DFT results

LAK predicts that orthorhombic PdLuGe (space group No. 44) (DFT-r2SCAN optimised structure, a0 < c0 < b0) has a resistivity–mean free path product for transport along a, constant-λ approximation of 14.9 ×10⁻¹⁶ Ω m², a ρ₀λ product along b (constant mean free path approximation) of 45.5 ×10⁻¹⁶ Ω m², a resistivity–mean free path product for transport along c, constant-λ approximation of 38.9 ×10⁻¹⁶ Ω m² and a resistivity times electron mean free path (same λ for all states, from the directional mean of the conductivity) of 26.1 ×10⁻¹⁶ Ω m². RPBE predicts that rhombohedral Sn4AuNi2 (space group No. 166) (remark: not checked against measurements) has a resistivity–mean free path product for transport along a, constant-λ approximation of 10.9 ×10⁻¹⁶ Ω m², a resistivity–mean free path product for transport along c, constant-λ approximation of 21.5 ×10⁻¹⁶ Ω m² and a direction-averaged ρ₀λ product (constant mean free path approximation) of 13.1 ×10⁻¹⁶ Ω m².